First-principles data

rhombohedral Hf2Zr2MoC5 [R3m], V_{Hf} (q = 0) center (site 1 of 2), simulation box of 30 atoms / HSE12 (remark: doubtful: the cells may differ in a second way, such as a distortion that only some of them made, so their differences needn't come from the stated change) / density of states within about 0.4 eV of the Fermi level: 0.275 states/eV per atom
cubic Nb6VAl [Pm-3], Mo_{V} center, 1 out of 4 / r2SCAN+rVV10 / density of states within about 0.4 eV of the Fermi level: 0.938 states/eV per atom
cubic RuPdAs [F-43m], As_{i} (q = 0) center, simulation box of 48 atoms / r2SCAN+D3(BJ)-ATM / density of states within about 0.4 eV of the Fermi level: 0.377 states/eV per atom
hexagonal Ni2Ge [P63/mmc], As_{Ge} center, 1 out of 12 / SCAN / density of states within about 0.4 eV of the Fermi level: 0.561 states/eV per atom
rhombohedral Ga2Al3N4P [R3m], C_{N} center (site 3 of 4), 1 out of 12 / HSE06 hybrid DFT / density of states within about 0.4 eV of the Fermi level: 0.035 states/eV per atom
trigonal Ta7NbN4 [P3m1], V_{Nb} (q = 0) center, simulation box of 48 atoms / DFT (PBEsol) / density of states within about 0.4 eV of the Fermi level: 0.414 states/eV per atom
Ta4AlC3 MAX phase, F_{C} center (site 2 of 2), 16.7% F substitution / r2SCAN+SOC / density of states within about 0.4 eV of the Fermi level: 0.398 states/eV per atom
hexagonal Fe3Sn, Si_{Sn} center, 25% Si substitution / HSE06 hybrid DFT / density of states within about 0.4 eV of the Fermi level: 0.358 states/eV per atom / spin polarisation near the Fermi level: -31.51 % / net spin moment of the cell: 34.76 μB / largest spin moment on one atom: 3.086 μB